DFT results

DFT (PBE) gives a germanium-on-silicon substitution (Ge_Si) in fluorite-type CoSi2 [Fm-3m, no. 225] (1 out of 16) a DOS near EF (about ±0.4 eV) of 0.351 states/eV per atom. DFT (r2SCAN) gives a lead-on-aluminum substitution (Pb_Al) in antiperovskite AlCTi3 (doped with 25% lead) a DOS near EF (about ±0.4 eV) of 0.757 states/eV per atom. DFT (PBE) gives niccolite (AsNi) a DOS near EF (about ±0.4 eV) of 0.603 states/eV per atom. DFT (PBEsol) predicts that a bismuth-on-tin substitution (Bi_Sn) (next to 4 Sn) in GeSiSn2 [P3m1, no. 156] (doped with 6.25% bismuth) has a DOS near EF (about ±0.4 eV) of 0.202 states/eV per atom. DFT (LDA) predicts that SrCaRu2O6 [I-42m] has a DOS near EF (about ±0.4 eV) of 0.692 states/eV per atom, a spin polarisation of the electronic states near the Fermi level of -11.59 % and a maximum site-projected spin moment of 0.790 Bohr magnetons. DFT (PBEsol) gives a nickel-on-cobalt substitution (Ni_Co) (site 2 of 3) in CoFe [P3m1, no. 156] (doped with 8.33% nickel) a DOS near EF (about ±0.4 eV) of 1.397 states/eV per atom, a spin polarisation of the electronic states near the Fermi level of -10.91 %, a total magnetic moment per cell of 42.13 Bohr magnetons and a maximum site-projected spin moment of 2.225 Bohr magnetons. DFT (r2SCAN) gives Bi substituting for Si (next to 3 Mo, 5 Si and 2 W) in WMoSi4 [P21/m] (12.5% Bi) a DOS near EF (about ±0.4 eV) of 0.225 states/eV per atom. r²SCAN+D3(BJ) predicts that a neutral selenium vacancy (V_Se) (site 2 of 3) in MoNbSe3Te [P3m1, no. 156] (24-atom supercell) has a DOS near EF (about ±0.4 eV) of 0.253 states/eV per atom. DFT (PBEsol) predicts that a two-dimensional (2D) nanosheet of PtS3SeTa has a DOS near EF (about ±0.4 eV) of 0.464 states/eV per atom. optB86b-vdW gives a neutral Ge vacancy in CaRu2Ge2 [I4/mmm] (25-atom cell) a DOS near EF (about ±0.4 eV) of 0.676 states/eV per atom. PBE+D3(BJ) gives NbWS3Se [P3m1] (remark: doubtful) a DOS near EF (about ±0.4 eV) of 0.386 states/eV per atom. DFT (PBEsol) gives a sulfur-on-carbon substitution (S_C) in CNTa4 [P-3m1, no. 164] (1 out of 4) a DOS near EF (about ±0.4 eV) of 0.409 states/eV per atom. optB86b-vdW gives a zinc-on-aluminum substitution (Zn_Al) in AlCTaTi [P-3m1, no. 164] (1 out of 8) a DOS near EF (about ±0.4 eV) of 0.352 states/eV per atom. DFT (LDA) predicts that a neutral Mo vacancy (site 1 of 2) in WMo2ReS8 [Pmm2] (24-atom cell) (remark: doubtful) has a DOS near EF (about ±0.4 eV) of 0.563 states/eV per atom. DFT (LDA) predicts that a neutral lanthanum vacancy (V_La) (15-fold site) in La5Sn3 [P63/mcm, no. 193] (32-atom supercell) has a DOS near EF (about ±0.4 eV) of 1.021 states/eV per atom. DFT (PBEsol) predicts that a sheet of Ta3BrCl7 (remark: doubtful: the average over energy may be far from the value at the Fermi level itself, and can even change the other way) has a DOS near EF (about ±0.4 eV) of 0.248 states/eV per atom. DFT (PBE) predicts that a neutral Zr-on-Ta antisite (site 3 of 3) in Zr2Ta5C7 [P-1] (28-atom cell) has a DOS near EF (about ±0.4 eV) of 0.283 states/eV per atom. DFT (PBE) gives a neutral indium antisite on the arsenic site (In_As) in AsIn2N [R3m, no. 160] (28-atom supercell) a DOS near EF (about ±0.4 eV) of 0.172 states/eV per atom. DFT (LDA) gives an arsenic-on-sulfur substitution (As_S) in S2Ti [P-3m1, no. 164] (1 out of 18) a DOS near EF (about ±0.4 eV) of 0.302 states/eV per atom. DFT (r2SCAN) gives a neutral antimony antisite on the cobalt site (Sb_Co) in costibite CoSSb [Pmn21, no. 31] (24-atom supercell) a DOS near EF (about ±0.4 eV) of 0.302 states/eV per atom. DFT (r2SCAN) predicts that Sb substituting for Sn (site 2 of 4) in Sn4SiGe5 [Imm2] (25% Sb) has a DOS near EF (about ±0.4 eV) of 0.237 states/eV per atom. DFT (PBE) predicts that Hf2LuZr [P-6m2, no. 187] has a DOS near EF (about ±0.4 eV) of 0.933 states/eV per atom. DFT (PBEsol) gives WMo3N4 [P-6m2] a DOS near EF (about ±0.4 eV) of 0.409 states/eV per atom. WC predicts that pyrite-type RuTe2 has a DOS near EF (about ±0.4 eV) of 0.582 states/eV per atom. DFT (PBE) predicts that a carbon-on-nitrogen substitution (C_N) in NZr [I4/mmm, no. 139] (-3% equibiaxial strain parallel to (001), C doping level 12.5%) has a DOS near EF (about ±0.4 eV) of 0.300 states/eV per atom. DFT (r2SCAN) gives NaTh [Cmmm, no. 65] a DOS near EF (about ±0.4 eV) of 1.017 states/eV per atom. BLYP predicts that a gallium-on-germanium substitution (Ga_Ge) (next to 1 Ge and 3 Sn) in Ge3Sn [P3m1, no. 156] (1 out of 27) has a DOS near EF (about ±0.4 eV) of 0.120 states/eV per atom. DFT (PBE) gives Ti2CoNiSi2 [Pmn21] (remark: doubtful: the average over energy may be far from the value at the Fermi level itself, and can even change the other way) a DOS near EF (about ±0.4 eV) of 0.715 states/eV per atom. PBE+rVV10L gives a neutral Si interstitial in Co2NiSi6 [I4/mmm] (45-atom cell) a DOS near EF (about ±0.4 eV) of 0.219 states/eV per atom. DFT (PBE) gives a neutral Au-on-Cu antisite in Mg2AuCu3 [R-3m] (under -0.75% of biaxial strain in the (0001) plane ({111} on the underlying cubic axes), 24-atom cell) a DOS near EF (about ±0.4 eV) of 0.380 states/eV per atom. DFT (LDA) predicts that WGeSi [I4mm] (remark: doubtful: the average over energy may be far from the value at the Fermi level itself, and can even change the other way) has a DOS near EF (about ±0.4 eV) of 0.199 states/eV per atom. r²SCAN+D3(BJ) predicts that TaWMo2S8 [P3m1] has a DOS near EF (about ±0.4 eV) of 0.176 states/eV per atom.